compound & space group & system & theory & remark & result \\
\hline
monoclinic ZrO₂ & - & F–F complex (FO–FO), charge +1, spin 1/2, on the O site with 3 Zr at a mean 2.09 Å and the O site with 3 Zr at a mean 2.09 Å, about C1 symmetry, nucleus: Zr with 7 O at 2.05 to 2.25 Å, 3.34 Å from the atom with the most spin & HSE06 & not checked against measurements & quadrupole coupling eQVzz/h of ⁹¹Zr -28.9 MHz; field-gradient asymmetry η 0.62 \\
HfZrO₄ & Pc, No. 7 & W incorporated on the Hf sublattice (WHf), polar orthorhombic phase, Hf and Zr in alternate (001) planes, charge +1, spin 1/2, about C1 symmetry, nucleus: Zr with 7 O at 2.02 to 2.27 Å, 3.42 Å from the atom with the most spin & PBEsol on HSE06 geometries & not checked against measurements; the sign means little, as η is near 1 & quadrupole coupling eQVzz/h of ⁹¹Zr 25.0 MHz \\